Calculated properties

Formula, Functional, Remark, Result
Mo(110)/thortveitite-structured Sc2Si2O7(110) interface, r²SCAN+rVV10 with HSE06 band edges, -, E_c − E_F at the interface 1.55 eV
"KTaO3/Ca0.5Ba0.5HfO3 interface, coherently strained to (001)-oriented Ca0.5Ba0.5HfO3", a dielectric-dependent hybrid with spin–orbit coupling, -, valence band discontinuity ΔE_v (positive if higher in KTaO3) 0.436 eV; calculated band gap of KTaO3 3.584 eV; calculated band gap of Ca0.5Ba0.5HfO3 6.051 eV
Ti3AlC2 on Si(110), DFT-r2SCAN, -, interface energy -0.93 J m⁻²
ML WSe2 with an a-Y2O3 overlayer, dielectric-dependent PBE0, a learned potential made the glass; this method failed its lab check, calculated E_g of the dielectric 5.464 eV